Calculated properties

r2SCAN gives PbLa6O4(PO4)4 (P-1) a crystal density of 5.66 g/cm3, an energy above the lowest-energy combination of other phases of 28 meV atom⁻¹ and an E_coh of 6.33 eV per atom. r2SCAN+rVV10 predicts that indium sesquioxide (In2O3) (P-3) has a net magnetic moment μ of 0.00 μ_B/atom. the study of adsorption in HSE06+D4 (starting from r2SCAN's structures) gives the (0001) surface of Mo2AuN (R-3m) an adsorption energy of hydrogen from HSE06 with the D4 dispersion correction of 0.24 eV. r2SCAN gives the (0001) surface of MnRuRh2GaSi (P3m1) a molecular CH4 adsorption energy (DFT, r2SCAN) of -0.14 eV. r2SCAN gives α-magnesium sesquicarbide an interband spacing to the next-higher band at the electron band edge of 0.04 eV, a minimum splitting between the top two valence bands near the VBM of 0.00 eV, a minimum eigenvalue of the hole effective-mass tensor of 0.55 m0, an effective hole mass m_h* along the direction of largest mass of 15.22 m0, an energy separation between the VBM and the opposite-spin valence band edge of 0.00 eV and an energy separation between the highest and second-highest valence bands at the VBM k-point of 0.22 eV. r2SCAN gives the (0 0 1) surface of LaYAl2O6 (Pmc21) a surface energy per unit area of 1.64 J m-2. derived from a search for surface states (r2SCAN) gives ZnBeS2 (Cm) a surface band gap as a percentage of the bulk gap at the semi-local level of 91 %. r2SCAN predicts that the (0 1 1) surface of TiNiAl (Imma) has a surface energy per unit area of 2.31 J m-2. HSE06 gives CaAs2O6 (C2/c) a heat of formation of -1.76 eV per atom. r2SCAN+D4 gives HgV2O6 (C2/m) a net magnetic moment μ of 0.00 μ_B/atom. r2SCAN gives Cs2MgZn2Te4 (Ibam) a net magnetic moment μ of 0.00 μ_B/atom. r2SCAN+rVV10 gives the (103) surface of β-MoGe2 (I4/mmm) a surface energy per unit area of 2.00 J m-2. r2SCAN+rVV10 predicts that CsIr2Si2 (I4/mmm) has a net magnetic moment μ of 0.00 μ_B/atom. r2SCAN+rVV10 predicts that FeSbSe (P21/c) has a rigidity modulus of 97 GPa and an elastic modulus (E) of 230 GPa. r2SCAN predicts that Y2TeO6 (P321) has a rigidity modulus of 49 GPa and an elastic modulus (E) of 131 GPa. r2SCAN gives CsPa2P3 (P-3m1) a computed electronic band gap of 0.00 eV. HSE06+D3 predicts that AgCuAl2Te4 (I-4) has a computed min. direct gap of 2.33 eV, a computed energy gap including spin-orbit interaction of 2.12 eV, a crystal density of 5.51 g/cm3 and an energy above the lowest-energy combination of other phases of 6 meV atom⁻¹. r2SCAN gives ScMnP (P-62m) a maximum magnetic moment on an individual atom of 3.29 Bohr magnetons, a magnetic polarization J of 0.73 T, a Fermi-level spin polarization magnitude of 64 % and an energy of the lowest non-ferromagnetic order relative to the ferromagnetic state of 43 meV per magnetic atom. PBEsol gives the (0 0 1) surface of Ti6IrSnO (Pmn21) a surface energy per unit area of 1.91 J m-2. BEEF-vdW predicts that ScMg3 (I-43m) has a cell volume per atom of 23.5 Å^3/atom. RPBE gives the (11-21) surface of Cu6Ga2Al (P-62m) (remark: relaxed again to a volume 9% larger than its try's) an adsorption energy of atomic oxygen at the GGA-RPBE level of -0.03 eV, a RPBE-calculated adsorption energy E_ads for CO of -0.47 eV and a RPBE adsorption energy of O relative to that of CO of 0.43 eV. r2SCAN predicts that the (3 1 0) surface of antiperovskite Ni3ZnC (no spin) has a work function Φ of 4.89 eV. HSE06 predicts that K4CaI6 (R-3c) has a computed min. direct gap of 4.89 eV. r2SCAN+rVV10, against HSE06's band edges gives Li at the Mg position in Mg6PdTi5Br36 (P321) an acceptor level above the VBM of 0.79 eV and a trap depth of the deepest defect level, relative to the nearest band edge of 0.79 eV.